DFT results

According to r2SCAN+rVV10, a single Ir adatom at a B step (with a triangular microfacet), with Ta in every second site of its edge, of Ir(111) (remark: this method missed its lab check on barriers; the added element's arrangement is assumed) has an upper-terrace diffusion barrier (hopping) of 0.452 eV, a step-edge diffusion barrier (hopping along the step's foot) of 1.143 eV, a step-descent barrier by hopping, from the upper step edge of 0.445 eV and an Ehrlich–Schwoebel barrier for hopping (step-descent saddle energy minus terrace saddle energy) of -0.585 eV.

At the r2SCAN+rVV10 level, a single Cu adatom at a close-packed step, with Sn in every second site of its edge, of Cu(100) (remark: this method missed its lab check on barriers; the adatom is metastable, as it's lower once it enters or rearranges the surface; the added element's arrangement is assumed) shows an upper-terrace diffusion barrier (hopping) of 0.621 eV, a step-edge diffusion barrier (hopping along the step's foot) of 0.418 eV, a step-descent barrier by hopping, from the upper step edge of 0.835 eV, an Ehrlich–Schwoebel barrier for hopping (step-descent saddle energy minus terrace saddle energy) of 0.343 eV, an activation energy for step descent via the exchange mechanism, starting at the upper edge of 0.244 eV and an E_ES (exchange), descent saddle relative to terrace saddle of -0.247 eV.

At the RPBE level, a single aluminum adatom at an A-type step, with its square microfacet, on Ru(0001) (remark: the same calculation in r2SCAN+rVV10 missed its lab check on barriers) shows an upper-terrace diffusion barrier (hopping) of 0.182 eV, a step-edge diffusion barrier (hopping along the step's foot) of 0.628 eV, a step-descent barrier by hopping, from the upper step edge of 0.293 eV, an Ehrlich–Schwoebel barrier for hopping (step-descent saddle energy minus terrace saddle energy) of 0.328 eV, an activation energy for step descent via the exchange mechanism, starting at the upper edge of 0.457 eV and an E_ES (exchange), descent saddle relative to terrace saddle of 0.492 eV.

At the RPBE level, a single Rh adatom at a step running parallel to the close-packed rows of Rh(100) (remark: the same calculation in r2SCAN+rVV10 missed its lab check on barriers) shows an upper-terrace diffusion barrier (hopping) of 0.913 eV, a step-edge diffusion barrier (hopping along the step's foot) of 0.691 eV, a step-descent barrier by hopping, from the upper step edge of 1.200 eV, an Ehrlich–Schwoebel barrier for hopping (step-descent saddle energy minus terrace saddle energy) of 0.348 eV, an activation energy for step descent via the exchange mechanism, starting at the upper edge of 1.019 eV and an E_ES (exchange), descent saddle relative to terrace saddle of 0.167 eV.

At the RPBE level, a single Co adatom at a B step (with a triangular microfacet) of Al(111) (remark: the same calculation in r2SCAN+rVV10 missed its lab check on barriers; the adatom is metastable, as it's lower once it enters or rearranges the surface; it may sink or react before it hops) shows an upper-terrace diffusion barrier (hopping) of 0.223 eV, a step-edge diffusion barrier (hopping along the step's foot) of 0.639 eV, a step-descent barrier by hopping, from the upper step edge of 0.492 eV, an Ehrlich–Schwoebel barrier for hopping (step-descent saddle energy minus terrace saddle energy) of 0.270 eV, an activation energy for step descent via the exchange mechanism, starting at the upper edge of 0.132 eV and an E_ES (exchange), descent saddle relative to terrace saddle of -0.091 eV.

According to r2SCAN+rVV10, a single aluminum adatom at an A-type step, with its square microfacet, on Pt(111) (remark: this method missed its lab check on barriers; the slab's magnetism may be an artefact) has an upper-terrace diffusion barrier (hopping) of 0.258 eV, a step-edge diffusion barrier (hopping along the step's foot) of 0.793 eV, a step-descent barrier by hopping, from the upper step edge of 0.487 eV, an Ehrlich–Schwoebel barrier for hopping (step-descent saddle energy minus terrace saddle energy) of 0.185 eV, an activation energy for step descent via the exchange mechanism, starting at the upper edge of 0.247 eV and an E_ES (exchange), descent saddle relative to terrace saddle of -0.055 eV.

At the r2SCAN+rVV10 level, a single Mo adatom at a close-packed step on Mo(110) with Cu in every other edge site (remark: this method missed its lab check on barriers; the adatom is metastable, as it's lower once it enters or rearranges the surface; the slab's magnetism may be an artefact; the added element's arrangement is assumed) shows an upper-terrace diffusion barrier (hopping) of 0.635 eV, a step-edge diffusion barrier (hopping along the step's foot) of 0.685 eV, a step-descent barrier by hopping, from the upper step edge of 1.700 eV, an Ehrlich–Schwoebel barrier for hopping (step-descent saddle energy minus terrace saddle energy) of 1.634 eV, an activation energy for step descent via the exchange mechanism, starting at the upper edge of 0.259 eV and an E_ES (exchange), descent saddle relative to terrace saddle of 0.193 eV.

According to RPBE, a single Mo adatom at a close-packed step of fcc Co(100) (remark: the same calculation in r2SCAN+rVV10 missed its lab check on barriers; the adatom is metastable, as it's lower once it enters or rearranges the surface) has an upper-terrace diffusion barrier (hopping) of 0.720 eV, a step-edge diffusion barrier (hopping along the step's foot) of 0.271 eV, a step-descent barrier by hopping, from the upper step edge of 1.112 eV, an Ehrlich–Schwoebel barrier for hopping (step-descent saddle energy minus terrace saddle energy) of 0.524 eV, an activation energy for step descent via the exchange mechanism, starting at the upper edge of 0.532 eV and an E_ES (exchange), descent saddle relative to terrace saddle of -0.055 eV.

According to DFT-PBEsol, a single Rh adatom at a close-packed step of Ta(110) (remark: the same calculation in r2SCAN+rVV10 missed its lab check on barriers) has an upper-terrace diffusion barrier (hopping) of 0.629 eV, a step-edge diffusion barrier (hopping along the step's foot) of 0.574 eV, a step-descent barrier by hopping, from the upper step edge of 1.578 eV, an Ehrlich–Schwoebel barrier for hopping (step-descent saddle energy minus terrace saddle energy) of 0.993 eV, an activation energy for step descent via the exchange mechanism, starting at the upper edge of 0.874 eV and an E_ES (exchange), descent saddle relative to terrace saddle of 0.289 eV.

At the r2SCAN+rVV10 level, a single W adatom at a close-packed step of Ag(100) (remark: this method missed its lab check on barriers; the adatom is metastable, as it's lower once it enters or rearranges the surface) shows an upper-terrace diffusion barrier (hopping) of 0.482 eV, a step-edge diffusion barrier (hopping along the step's foot) of 0.409 eV, a step-descent barrier by hopping, from the upper step edge of 0.899 eV, an Ehrlich–Schwoebel barrier for hopping (step-descent saddle energy minus terrace saddle energy) of 0.483 eV, an activation energy for step descent via the exchange mechanism, starting at the upper edge of 0.339 eV and an E_ES (exchange), descent saddle relative to terrace saddle of -0.077 eV.